Within r2SCAN+D3(BJ), 2H-S2W is found to have a volumetric mass density of 7.638 g/cm³, a nearest-neighbor distance averaged over all atoms of 2.404 angstrom, a cell parameter a of 3.167 angstrom, a unit-cell edge length c of 12.41 angstrom and a mean S–neighbor distance (3 nearest neighbors) of 2.404 angstrom. Experiment gives S2W (P63/mmc) a density of 7.5 g/cm³ (C7) and a = 3.154, c = 12.362 Å (tungstenite).